First-principles data

## amorphous indium gallium zinc oxide with an atomic ratio of In:Ga:Zn = 1:4:1, O atom (bonded to 1 In and 2 Ga at 1.84 to 2.05 Å), defect-free quenched configuration #8
LAK on r²SCAN geometries results
remark: such values missed their lab check; a learned potential made the glass
quadrupole coupling C_Q of ¹⁷O: 4.67 MHz

## amorphous indium gallium zinc oxide with an atomic ratio of In:Ga:Zn = 3:1:1, O atom (bonded to 2 In, 1 Ga and 1 Zn at 1.97 to 2.21 Å), defect-free quenched configuration #8
LAK on r²SCAN geometries results
remark: such values missed their lab check; a learned potential made the glass
quadrupole coupling C_Q of ¹⁷O: -2.17 MHz